Simulation summary

reaction Ru(C2H5)Cp(CO)2* → Ru(CH3CH)Cp(CO)2* + H* on Ru(10-15) precovered with 1.8 (Cp) per nm², supercell area of 1.69 nm² / r²SCAN+rVV10//rev-vdW-DF2 (remark: the same calculation in rev-vdW-DF2 missed its lab check on clean surfaces' barriers; the barrier may be far too high, as the path may not begin at the reactant's lowest pose; it binds differently on the clean surface) / coverage-induced shift of the transition-state energy from its clean-surface value, both relative to the gas phase 0.06 eV
CH3CH(CH2)CH3 ligand loss, Al(CH3CH(CH2)CH3)3* → Al(CH3CH(CH2)CH3)2* + CH3CH(CH2)CH3*, on the Al/Sc-terminated Al3Sc(111) surface carrying 6.9 preadsorbed Br atoms per nm², supercell area of 2.03 nm² / RPBE//rev-vdW-DF2 (remark: it binds differently on the clean surface) / coverage-induced shift of the transition-state energy from its clean-surface value, both relative to the gas phase 1.62 eV
the reaction NH3* → NH2* + H* on Ir(211) precovered with 1.6 hfac per nm², 1.82 nm² cell, hfac: hexafluoroacetylacetonate / r²SCAN+rVV10//rev-vdW-DF2 (remark: the same calculation in rev-vdW-DF2 missed its lab check on clean surfaces' barriers; the clean surface's cell may differ in width) / coverage-induced shift of the transition-state energy from its clean-surface value, both relative to the gas phase -0.09 eV
reaction Rh(acac)(cod)* → Rh(CH3C(O)CHC(CH2)O)(cod)* + H* on Rh(111) precovered with 23.5 B per nm², 1.57 nm² cell, acac: acetylacetonate, cod: 1,5-cyclooctadiene / r²SCAN+rVV10//rev-vdW-DF2 (remark: the same calculation in rev-vdW-DF2 missed its lab check on clean surfaces' barriers; the layer has a lower arrangement that the search missed; the surface itself rearranges; the search may have missed a lower arrangement of the layer; the slab's lower magnetic state isn't used; it binds differently on the clean surface) / coverage-induced shift of the transition-state energy from its clean-surface value, both relative to the gas phase 1.51 eV